DFT results

Crystal	Symmetry	System	Theory	Remark	Atomic volume [Å3/atom]
BeHgGe2As4	I-42m	-	PBEsol	-	22.2
Bi₂O₉Si₃	P6₃/m, #176	(10-10) biaxial strain, ε = +1.5%	PBEsol	-	14.1
NbRuTa₂Zr₂	C2/m, #12	-	PET-OMat-S (machine-learned potential)	-	19.5
C₄Mo₃Nb	Fmm2, #42	-	r2SCAN	-	10.6
CdMgSe₄Zn₂	I-42m, #121	-	r2SCAN	-	24.9
Cs₃NbSe₂Te₂	Fmm2, #42	-	r2SCAN+rVV10+SOC	-	43.7
AlIn₂MnSr	P4/mmm, #123	-	PBEsol	not the ground state; doubtful	23.3
GaSb₂Se	R3m, #160	-	PBEsol	-	25.4
BaAg2GeS3Se	P21	-1% biaxial strain in the (100) plane	PET-OMat-S (machine-learned potential)	-	25.4
AlFe₃	I4/mmm, #139	(001) biaxial strain, ε = -2%	EAM (force field)	-	12.3
Fe₃Pd₄RuSc₈	I4/mmm, #139	-	PET-OMat-S (machine-learned potential)	-	16.8
Al₂MgO₆Sn	P-3m1, #164	under 3 GPa	PBEsol+D3	-	10.6
O₂SbSc₂	I4/mmm, #139	-	BEEF-vdW	-	17.1
Ga₆MgSc	P4/mmm, #123	-	PBEsol	-	17.1
AgAl₄Ni	P4/mmm, #123	-	PBEsol	-	16.6
Co₂V₃	C2/c, #15	-	MACE-MPA-0 (machine-learned potential)	-	12.1
AsB₂In₄P₅	P3m1, #156	-	PBEsol	-	21.0
Au₃CuEu₂Ge₄	C222, #21	-	PBEsol	-	19.3
Mg₂S₅Zn₃	Imm2, #44	+0.5% strain applied along the [010] axis	MACE-MPA-0 (machine-learned potential)	-	21.4
AlCuMg₂Se₄	I-4, #82	under 6 GPa	r2SCAN	-	21.9
CdCu₂GeTe₄	I-4, #82	-	MACE-MPA-0+D3(BJ) (machine-learned potential)	-	28.5
O	I4/mmm	-	r2SCAN+D3(BJ)	-	10.5
BCFeHf	P4/nmm, #129	-	GAM	not the ground state; doubtful	10.3
S₄VZr	P-3m1, #164	-	LDA	-	18.1
HfO₆PtSr₂	Fm-3m, #225	under 10 GPa	r2SCAN	-	12.4
Al₂Pd	Fm-3m, #225	-	HSE12s	-	17.1
Ru6In5P	Immm	-	PBEsol	-	15.5
BrI₅Zr₂	Amm2, #38	-	r2SCAN+D3(BJ)-ATM	-	38.1
As₃Be₄Cs	P4/mmm, #123	-	mBEEF	-	19.0
NiRu₅W₂	Amm2, #38	-	r2SCAN	-	13.7
CoNiSi₂	P2₁/m, #11	-	PET-OMat-S (machine-learned potential)	-	11.4
HfZrAg	I4mm	-	r2SCAN	-	20.8